DFT results

At the LAK ΔSCF on r2SCAN geometries level, an In atom (neighbours O at 2.06, 2.19, 2.27, 2.38 and 2.54 Å; H at 1.75 Å; nearest metal Zn at 3.09 Å; 1.75 Å from the defect) at interstitial H (charge -1; as H on metal; nearest metals In at 1.8 Å, Zn at 2.0 Å, Zn at 2.5 Å, Ga at 3.2 Å and Zn at 3.2 Å) in InGaZnO4 quenched into the amorphous state at 270 K ps⁻¹ (remark: not checked against measurements; a learned potential made the glass; usually not the lowest form at this charge; includes a lasting rearrangement of the glass; without the cell's charged background, about 0.2 eV higher per unit of positive charge) shows a core-level In 3d binding-energy shift (relative to its element's mean in the defect-free film) of -0.03 eV.